Within HSE06 (partly with r2SCAN force constants) + T-matrix and Boltzmann transport, a N dopant on an O site in sapphire (aluminum oxide) (1E20 defects/cm3 of charge +5, N shifted off its lattice site (interstitial-like, adjacent vacancy), no phonon scattering by carriers, direction-averaged) (remark: the same calculation in r2SCAN missed its lab check on dopants that give free carriers; the defect's scattering is probably a little low) is found to have a lattice thermal conductivity at 300 K (free paths limited by boundaries to 20 nm) of 8.87 W/(m K), a lattice thermal conductivity at 300 K (free paths limited by boundaries to 100 nm) of 13.3 W/(m K) and a lattice thermal conductivity at 300 K (free paths limited by boundaries to 1000 nm) of 19.6 W/(m K).

A Sr dopant on a Si site in 4H-silicon carbide (1×10²⁰ cm⁻³ defects of charge -2 on quasi-cubic Si sites of the 4H lattice, mean over crystal directions, ignoring scattering by free carriers) was studied in r2SCAN + T-matrix and Boltzmann transport (remark: this method missed its lab check on dopants that give free carriers; the defect's scattering is probably a little low; may not be converged in the phonon mesh), where its lattice thermal conductivity at 300 K (free paths limited by boundaries to 20 nm) equals 24.2 W/(m K), its lattice thermal conductivity at 300 K (free paths limited by boundaries to 100 nm) equals 49.6 W/(m K) and its lattice thermal conductivity at 300 K (free paths limited by boundaries to 1000 nm) equals 77.2 W/(m K).

The Li interstitial in zincblende indium(III) phosphide (defects of charge +1 at 1 × 10²⁰ cm⁻³, no scattering by free electrons or holes) was studied in HSE06 (partly with r2SCAN force constants) + T-matrix and Boltzmann transport (remark: the same calculation in r2SCAN missed its lab check on dopants that give free carriers; the defect's scattering is probably a little low), where its lattice thermal conductivity at 300 K (free paths limited by boundaries to 20 nm) equals 4.26 W/(m K), its lattice thermal conductivity at 300 K (free paths limited by boundaries to 100 nm) equals 10.8 W/(m K) and its lattice thermal conductivity at 300 K (free paths limited by boundaries to 1000 nm) equals 26.7 W/(m K).

The Ni interstitial in B1 magnesia (uncharged) was studied in PBEsol (partly with r2SCAN force constants) + T-matrix and Boltzmann transport (remark: the same calculation in r2SCAN missed its lab check; rough, as an atom is too loosely held to be harmonic), where its lattice thermal conductivity at 300 K (1e17 defects/cm³) equals 54.2 W/(m K), its lattice thermal conductivity at 300 K (1e18 defects/cm³) equals 53.5 W/(m K), its lattice thermal conductivity at 300 K (1e19 defects/cm³) equals 48.7 W/(m K), its lattice thermal conductivity at 300 K (1e20 defects/cm³) equals 29.5 W/(m K) and its lattice thermal conductivity at 300 K (1e21 defects/cm³) equals 8.00 W/(m K).

A W dopant on an In site in indium gallium zinc oxide (ZnInGaO4) (R3m, No. 160) (ordered approximant, net defect charge +3 e, 1×10²⁶ defects/m³, e-ph scattering omitted) was studied in PBEsol (partly with r2SCAN force constants) + T-matrix and Boltzmann transport (remark: the same calculation in r2SCAN missed its lab check on dopants that give free carriers; the defect's scattering is probably a little low; the change in the bonds probably reaches beyond the atoms calculated; the real, disordered material conducts heat much less well), where its lattice thermal conductivity at 300 K (perpendicular to c) equals 16.0 W/(m K) and its lattice thermal conductivity at 300 K (along c) equals 12.9 W/(m K).

The Ni interstitial in cubic diamond (carbon) (neutral, defect concentration 1 × 10²⁰ cm⁻³) was studied in HSE06 (partly with r2SCAN force constants) + T-matrix and Boltzmann transport (remark: the same calculation in r2SCAN missed its lab check; from a small supercell, whose images affect the defect strongly; rough, as an atom is too loosely held to be harmonic), where its lattice thermal conductivity at 300 K (free paths limited by boundaries to 20 nm) equals 59.5 W/(m K), its lattice thermal conductivity at 300 K (free paths limited by boundaries to 100 nm) equals 146 W/(m K) and its lattice thermal conductivity at 300 K (free paths limited by boundaries to 1000 nm) equals 249 W/(m K).

Within PBEsol (partly with r2SCAN force constants) + T-matrix and Boltzmann transport, interstitial Li in β-Ga2O3 (C2/m) (charge +1, no free-carrier scattering, 1e20 defects/cm³, averaged over directions) (remark: the same calculation in r2SCAN missed its lab check on dopants that give free carriers; the defect's scattering is probably a little low) is found to have a lattice thermal conductivity at 300 K (with only the defect's force-constant change, as if it had no mass) of 14.9 W/(m K).

A Zn dopant on a Be site in wurtzite beryllia (P63mc, No. 186) (direction-averaged, q = -2, n_def = 1e20 cm⁻³, carrier-phonon scattering not included) was studied in PBEsol (partly with r2SCAN force constants) + T-matrix and Boltzmann transport (remark: the same calculation in r2SCAN missed its lab check on dopants that give free carriers; the defect's scattering is probably a little low), where its lattice thermal conductivity at 300 K (free paths limited by boundaries to 20 nm) equals 35.0 W/(m K), its lattice thermal conductivity at 300 K (free paths limited by boundaries to 100 nm) equals 60.9 W/(m K) and its lattice thermal conductivity at 300 K (free paths limited by boundaries to 1000 nm) equals 83.3 W/(m K).

The C interstitial in w-aluminum nitride (q = -2, w/o free-carrier scattering, directional avg.) was studied in r2SCAN + T-matrix and Boltzmann transport (remark: this method missed its lab check on dopants that give free carriers; the defect's scattering is probably a little low), where its lattice thermal conductivity at 300 K (1e17 defects/cm³) equals 344 W/(m K), its lattice thermal conductivity at 300 K (1e18 defects/cm³) equals 336 W/(m K), its lattice thermal conductivity at 300 K (1e19 defects/cm³) equals 281 W/(m K), its lattice thermal conductivity at 300 K (1e20 defects/cm³) equals 142 W/(m K) and its lattice thermal conductivity at 300 K (1e21 defects/cm³) equals 46.0 W/(m K).

A Sb dopant on a Ga site in zincblende gallium(III) arsenide (charge state +1, 1 unpaired electron, free-carrier scattering neglected, defect concentration 1 × 10²⁰ cm⁻³) was studied in r2SCAN + T-matrix and Boltzmann transport (remark: this method missed its lab check on dopants that give free carriers; the defect's scattering is probably a little low; leaves out scattering by the defect's spin or reorientation), where its lattice thermal conductivity at 300 K (with only the defect's force-constant change) equals 20.7 W/(m K).

Within HSE06 (partly with r2SCAN force constants) + T-matrix and Boltzmann transport, Ga on B's site in zinc-blende BP (F-43m) (neutral, 1e20 defects/cm³) (remark: the same calculation in r2SCAN missed its lab check) is found to have a lattice thermal conductivity at 300 K (with only the defect's mass change) of 191 W/(m K) and a lattice thermal conductivity at 300 K (with only the defect's force-constant change) of 334 W/(m K).

Within PBEsol (partly with r2SCAN force constants) + T-matrix and Boltzmann transport, a K dopant on an In site in c-indium(III) oxide (In site with S6 symmetry, charge state -2, free-carrier scattering neglected, defect concentration 1 × 10²⁰ cm⁻³) (remark: the same calculation in r2SCAN missed its lab check on dopants that give free carriers; the defect's scattering is probably a little low; rough, as an atom is too loosely held to be harmonic) is found to have a lattice thermal conductivity at 300 K (with only the defect's force-constant change) of 10.5 W/(m K).

Within r2SCAN + T-matrix and Boltzmann transport, Y at a substitutional site in diamond cubic silicon (defect charge -1, Y in a relaxed off-site position, scattering by free carriers excluded, 1e20 defects per cm³) (remark: this method missed its lab check on dopants that give free carriers; rough, as an atom is too loosely held to be harmonic) is found to have a lattice thermal conductivity at 300 K (with only the defect's mass change) of 91.4 W/(m K) and a lattice thermal conductivity at 300 K (with only the defect's force-constant change) of 46.8 W/(m K).

Within HSE06 (partly with r2SCAN force constants) + T-matrix and Boltzmann transport, a Sn dopant on a Ge site in rutile germania (defect charge q = 0, n_def = 1 × 10^20 cm^-3, orientation-averaged) (remark: the same calculation in r2SCAN missed its lab check) is found to have a lattice thermal conductivity at 300 K (with only the defect's mass change) of 48.4 W/(m K) and a lattice thermal conductivity at 300 K (with only the defect's force-constant change) of 49.2 W/(m K).

Within r2SCAN + T-matrix and Boltzmann transport, a P dopant on an O site in monoclinic hafnia (P21/c, No. 14) (O site with CN = 3, charge q = +5, P off-site after optimization, akin to a close interstitial–vacancy pair, carrier scattering excluded, defect conc. 1E20/cm³, directional avg.) (remark: this method missed its lab check on dopants that give free carriers; the defect's scattering is probably a little low; the host's anharmonic force constants fit less well than usual) is found to have a lattice thermal conductivity at 300 K (with only the defect's force-constant change) of 8.80 W/(m K).

Within r2SCAN + T-matrix and Boltzmann transport, an Au dopant on a Ge site in zincblende GeSi (F-43m, No. 216) (ordered structure, -1 charge state, electron-phonon scattering neglected) (remark: this method missed its lab check on dopants that give free carriers; rough, as its electronic state depends on the k-points; the real, disordered material conducts heat much less well; sensitive to a small gap between the defect's levels) is found to have a lattice thermal conductivity at 300 K (1e17 defects/cm³) of 123 W/(m K), a lattice thermal conductivity at 300 K (1e18 defects/cm³) of 104 W/(m K), a lattice thermal conductivity at 300 K (1e19 defects/cm³) of 66.4 W/(m K) and a lattice thermal conductivity at 300 K (1e20 defects/cm³) of 27.1 W/(m K).